Formula, Space group, Case, Method, Result
KNd2S3, P63/mmc, -, "r2SCAN, from the optical spectrum", plasma energy of the free electrons 3.00 eV
double perovskite Ba2O6SbSm, -, -, r2SCAN, bulk modulus 141 GPa
Ge2KO9V3, P63/mmc, -, r2SCAN+U, largest atomic moment 1.49 μB; magnetisation 0.00 T; lead of parallel spins over the best other order -4 meV per magnetic atom
GaN, -, carriers: electrons, "PBEsol, with HSE06's band energies", "acoustic phonons' share of the electrons' resistance, to the nearest 5% 15 %; electrons' density-of-states mass on HSE06's bands 0.20 mₑ"